| crystal | symmetry | system | functional | remark | result |
|---|---|---|---|---|---|
| (100) Sn4Pb surface | I-4m2, tetragonal | d_slab = 4.7 Å | r²SCAN+SOC | doubtful | density of states within about 0.2 eV of the Fermi level 0.390 states/eV per atom |
| TiFeSb | F-43m | (110) surface, 6.2 Å film | DFT-PBEsol | - | density of states within about 0.2 eV of the Fermi level 0.881 states/eV per atom; spin polarisation near the Fermi level -31.24 %; largest spin moment on one atom 1.570 μB |